Computed values

Calculations on the loss of one H atom from adsorbed HCOOH to the Ru(10-15) surface, leaving HCOO* and H*, at a CO precoverage of 8.9 per nm² (in-plane cell area 1.35 nm²) with harmonic transition-state theory on r2SCAN+rVV10//rev-vdW-DF2 (remark: the same calculation in rev-vdW-DF2 missed its lab check on clean surfaces' barriers; the search may have missed a lower arrangement of the layer; any barrier to entering the layer is left out) yield a log10 of the reaction probability per collision from the gas (300 °C, if the layer doesn't block it) of 0.0.